Computed values

GaN (gallium(III) nitride), Ir in an interstitial position, charge +2, spin 1/2, about Cs symmetry, nucleus: Ga with 4 N at 1.95 to 1.97 Å, 3.64 Å from the atom with the most spin by PBEsol on HSE06 geometries (remark: this charge is never the stable one; the isotropic part lacks core polarization) → isotropic ⁶⁹Ga hyperfine coupling a 9.66 MHz, axial ⁶⁹Ga hyperfine coupling b (A∥ = a + 2b) 0.50 MHz